DFT results

Pd$_2$Ba (P6/mmm) by LDA => K$_0$ 75 GPa
MgBa$_2$ (I4/mmm) by LDA (remark: doubtful: it relaxed to a cell whose proportions differ from the given one's by over 8%) => V/N 41 Å^3/atom
Mo$_6$NbHf (P4/mmm) by PET-OMat-S (machine-learned potential) => V/N 17 Å^3/atom
Ce2N2Se (P-3m1), -3% biaxial strain in the (0001) plane, other dimensions held by HSE06 => average nearest-neighbour interatomic distance 2.398 Å, min. N–1NN distance 2.250 Å, largest N–ligand distance in the first coordination shell 2.288 Å
In$_2$CCl$_2$ (P$\bar{3}$m1) by r2SCAN => density 5.122 g/cm^3, average nearest-neighbour interatomic distance 2.507 Å, lattice parameter along the a axis 3.553 Å, lattice parameter c 9.269 Å, average nearest-neighbor distance at the 7-coordinate Cl site 3.188 Å
AlTlNP (Pmc2$_1$) by r2SCAN => V/N 18 Å^3/atom
Co$_2$BaGeP (I4mm) by HSE06 (remark: doubtful: it includes the strain energy of another functional's geometry) => formation energy -0.4 eV atom⁻¹
PGaSO$_6$ (P312) by r2SCAN0 => calculated direct band gap 2.841 eV
Al$_3$Ta$_2$Hf$_2$ (P6/mmm) by PET-OMat-S (machine-learned potential) => formation energy -0.2 eV atom⁻¹
SrCaAsI (R3m) by r2SCAN => lattice parameter along the a axis 4.502 Å, lattice parameter c 23.00 Å, density 4.066 g/cm^3, average nearest-neighbour interatomic distance 3.103 Å
Pd3Au (I4/mmm), at 2 GPa by PBEsol => density of states N(E) averaged over approximately E$_F$ ± 0.2 eV 1.576 states/eV per atom, average Fermi velocity 2.467 10⁵ m/s
AlGa$_2$PtLa (Imm2) by SevenNet-l3i5 (machine-learned potential) => K$_0$ 88 GPa
HfTi$_2$Sr$_3$O$_9$ (P$\bar{3}$m1) by MACE-MPA-0 (machine-learned potential) => frequency of the lowest Γ-point optical mode (negative values denote imaginary frequencies) -46.15 1/cm
InIrZrMg (F$\bar{4}$3m), [110] axis strained uniaxially by -1.5% by PBEsol (remark: doubtful) => static k value 37
InZrSc$_2$ (P4/mmm), -1% biaxial strain parallel to (001) by r2SCAN => frequency of the lowest Γ-point optical mode (negative values denote imaginary frequencies) 108.9 1/cm
bromosilane (SiH$_3$Br) (Pmn2$_1$) by LDA (remark: without LO-TO splitting) => highest-frequency Γ mode without LO–TO splitting 2179 1/cm